DFT results

strontium hexafluoroplumbate (space group No. 166) was studied in HSE06 hybrid DFT, where its calculated minimum direct band gap equals 5.241 eV.
Within HISS, AgCuGa$_2$ (space group No. 139) is found to have a density of states N(E) averaged over approximately E$_F$ ± 0.2 eV of 0.255 states/eV per atom and a Fermi velocity averaged over the Fermi surface of 13.19 10⁵ m/s.
Nb2WMo (space group Pmmm) was studied in LAK, where its density of states N(E) averaged over approximately E$_F$ ± 0.2 eV equals 0.661 states/eV per atom and its Fermi velocity averaged over the Fermi surface equals 6.904 10⁵ m/s.
Within DFT (PBEsol), ZrPbTeSe$_6$ (space group No. 8) is found to have a calculated electronic band gap of 0.00 eV.
scheelite LuNbO4 (space group I41/a) was studied in r2SCAN meta-GGA, where its hole effective mass (harmonic mean over directions) equals 2.052 m0.
BaSrTe2O8 (space group R-3) was studied in HSE06 hybrid DFT, where its atomic volume equals 17.4 Å³/atom.
GeBi2SeTe3 (space group R3m) (+2.4% biaxial strain in the (11-20) plane) was studied in rVV10, where its atomic volume equals 33.7 Å³/atom.
Si$_7$C (space group No. 121) (at 5 GPa) was studied in r2SCAN meta-GGA, where its relative volume change equals -3.857 %.
MgSnGe2O4 (space group I4mm) was studied in r2SCAN+rVV10, where its hole effective mass (harmonic mean over directions) equals 1.934 m0 and its highest Gamma-point phonon wavenumber of the calculated cell equals 641.5 cm-1.
In$_2$GaAsP$_2$ (space group No. 44) was studied in DFT-LDA, where its formation energy from the elements equals -0.26 eV atom⁻¹.
Within DFT-LDA, MgIn$_2$SiO$_6$ (space group No. 148) is found to have a hole effective mass (harmonic mean over directions) of 2.003 m0, an isotropic shear modulus μ (Hill approximation) of 97.96 GPa, a polycrystalline Young's modulus (Hill) of 245.3 GPa, an elastic stiffness coefficient c$_{11}$ of 345.7 GPa, an elastic stiffness coefficient c$_{12}$ of 132.1 GPa and an elastic stiffness coefficient c$_{13}$ of 65.39 GPa.
ordered MgSe$_{0.5}$Te$_{0.5}$ (space group No. 160) was studied in PBEsol0, where its calculated minimum direct band gap equals 3.168 eV.